G0W0@ωB97X-D3(BJ)//ωB97X-D3(BJ) gives gaseous Ga(CF3)2 (name: bis(trifluoromethyl)gallium) (remark: not checked against measurements) a vertical ionization energy from occupied level 13 (counted from the HOMO, degenerate levels as one) of 23.3 eV, a vertical ionization energy from occupied level 14 (counted from the HOMO, degenerate levels as one) of 27.9 eV, a vertical ionization energy from occupied level 15 (counted from the HOMO, degenerate levels as one) of 38.0 eV and a vertical ionization energy from occupied level 16 (counted from the HOMO, degenerate levels as one) of 40.5 eV.